{"compound": "non-defective Ga-O bond near the Al₂O₃-on-Al₀.₂₅Ga₀.₇₅N(0001) interface", "system": "0.1 Å into the amorphous Al2O3 from interface 1, the Ga face, (0001), of Al0.25Ga0.75N against Al2O3, total charge 0, reaction: Ga-O + H2 → Ga-H + H-O", "method": "r²SCAN+rVV10", "remark": "one path at one site in one model; not checked against measurements", "initial-state energy, E_IS, with the lone neutral site and H₂ in the gas phase as the energy zero [eV]": 1.64, "apparent reaction barrier measured from the isolated neutral site and gaseous H₂ [eV]": 2.67, "formation energy of the final state from the neutral site and gas-phase H₂ [eV]": 2.20}
{"compound": "near-interface O vacancy in Al₂O₃/Si(001)", "system": "2.8 Å into the amorphous Al2O3 from interface 1, the upper (001) face of Si against Al2O3, total charge 0, reaction: the O vacancy + H2 → 2 H on its cations", "method": "r²SCAN+rVV10", "remark": "one path at one site in one model; not checked against measurements", "initial-state energy, E_IS, with the lone neutral site and H₂ in the gas phase as the energy zero [eV]": 0.17, "apparent reaction barrier measured from the isolated neutral site and gaseous H₂ [eV]": 0.87, "formation energy of the final state from the neutral site and gas-phase H₂ [eV]": -0.98}